Computed values

| crystal | space group | case | method | remark | result |
|---|---|---|---|---|---|
| zinc-blende AlAs | F-43m | Pb on Al's site | HSE06 | a lower state may be missing; this method missed its lab check on levels | zero phonon line (hole capture at charge 0) 1.60 eV; relaxation energy (hole capture at charge 0) 0.25 eV; mean phonon energy (hole capture at charge 0) 35 meV; lower bound on the Huang Rhys factor (hole capture at charge 0) 7.1; classical barrier to nonradiative capture (hole capture at charge 0) 1.83 eV; emission peak if radiative (hole capture at charge 0) 1.35 eV |
| gas-phase dissociative electron attachment e⁻ + c-C3F6O → C2F3O (SMILES F[C]1OC1(F)F) + CF3⁻ | - | parent molecule: hexafluoropropylene oxide | ωB97M-V//ωB97X-D3(BJ) | not checked against measurements | thermochemical threshold energy at 0 K 2.44 eV |
| α-cristobalite SiO2(101) with 4.9 single silanols per nm² | - | surface O atom (bonded to Si, and to Si of the adsorbate; 0.1 Å above the adsorbate-free surface's top heavy atom) beside the adsorbed product of the step O-H* + SiHCl3 → O-SiHCl2* + HCl, coverage 0.61 per nm² | PBEsol ΔSCF on r2SCAN+rVV10 geometries | its lab check passed, but had no case like this; the product may have lower forms | core-level O 1s binding energy (from the vacuum level of the adsorbate-free surface, calibrated to one measured line) 538.62 eV; core-level O 1s binding-energy shift (relative to the substrate's own line) 0.67 eV |
| gas-phase reaction PH2(vinyl) → PH2 + vinyl | - | - | ωB97M(2)//PBE0-D3(BJ) | not checked against measurements | bond dissociation enthalpy at 298 K 345.3 kJ/mol |
| monoclinic (P21/c) HfO2 with Ce on 9.38% of the cation sites | - | stress-free, one quasi-random Hf29Ce3O64 cell | PBEsol | - | shortest edge of the pseudocubic cell 5.146 Å; middle edge of the pseudocubic cell 5.204 Å; longest edge of the pseudocubic cell 5.314 Å |
| amorphous indium gallium zinc oxide with an atomic ratio of In:Ga:Zn = 5:1:3 | - | O atom (neighbours In at 2.12 Å (which has 5 O), In at 2.13 Å (5 O), In at 2.28 Å (5 O), In at 2.45 Å (5 O); 2.85 Å from the defect) at an O vacancy (charge +1; the missing O was bonded to 2 In, 1 Ga and 1 Zn; nearest metals In at 2.1 Å, Zn at 2.3 Å, In at 2.6 Å, In at 3.2 Å and Ga at 3.2 Å) | r²SCAN | a learned potential made the glass; it may ionize in a larger cell; this form is never the stable one in HSE06 | net s spin on the atom (in its PAW sphere) 0.007 electrons; net p spin on the atom (in its PAW sphere) 0.032 electrons |
| clean RuAl(110) surface | - | surface Al atom (bonded to 6 Ru and 4 Al, and to I and Ti of the adsorbate; 0.1 Å below the adsorbate-free surface's top heavy atom; one of 2 alike) beside reacted TiI4 (split into I3Ti (on Al and Ru) and I (on Al and Ru)), coverage 1.00 per nm² | PBEsol ΔSCF on r2SCAN+rVV10 geometries | its lab check passed, but had no case like this; other products may be lower | core-level Al 2p3/2 binding-energy shift (relative to the substrate's own line) 0.39 eV |
| low-density amorphous InGaZnO4 (5.53 g/cm³) | - | interstitial H (charge 0; as H on metal; nearest metals Zn at 1.8 Å, Zn at 1.8 Å, Zn at 2.5 Å, Zn at 2.6 Å and Ga at 2.8 Å) | HSE06 on r2SCAN geometries | not checked against measurements; a learned potential made the glass; the structure isn't a minimum in HSE06; this form is never the stable one in HSE06 | standard deviation of the whole ESR pattern from In, Ga and H hyperfine splittings 15.9 mT; standard deviation of the whole ESR pattern from In, Ga and H hyperfine splittings (without the nucleus that adds most) 2.0 mT; participation ratio of the spin (as a share of a cell of about 170 atoms) 0.042 |
| bare anatase TiO2(101) surface | - | etch step CCl4(g) → CCl3 (near the surface, with no covalent bond to it) + Cl (on 1 Ti), where the CCl3 is held as a cation (CCl4 breaking its C-Cl bond), 1.16 nm² cell | HSE06-D3(BJ)//r2SCAN+rVV10 | not checked against measurements | adsorption energy before reaction (negative if bound) -0.68 eV; reaction energy (from the separated reactants to the product) 0.60 eV |
| clean Ir(111) | - | surface Ir atom (bonded to 9 Ir, and to 2 Si of the adsorbate; 0.1 Å above the adsorbate-free surface's top heavy atom) beside reacted Si2H6 (split into H2Si2 (on Ir) and 4 × H (on Ir)), coverage 0.98 per nm² | r2SCAN on r2SCAN+rVV10 geometries | other products may be lower | Bader charge of Ir (ground state) -0.81 e; Bader charge of Ir (with the core hole, counting its charge) -0.86 e |
| amorphous oxide of In and Zn in the atomic ratio 2:1 | - | O atom (bonded to 3 In and 1 Zn; 3.87 Å from the defect) at interstitial H (charge +1; as a hydroxyl; nearest metals Zn at 2.4 Å, In at 2.7 Å, In at 2.7 Å, Zn at 2.8 Å and In at 2.9 Å) | HSE06 on r2SCAN geometries | such values missed their lab check; a learned potential made the glass; includes a lasting rearrangement of the glass | quadrupole coupling C_Q of ¹⁷O 2.85 MHz |
| ion-pair production in the gas phase (e + LuOF → LuF⁺ + O⁻ + e) | - | - | CCSD(T)//ωB97X-D3(BJ) | not checked against measurements | thermochemical threshold energy at 0 K 10.75 eV |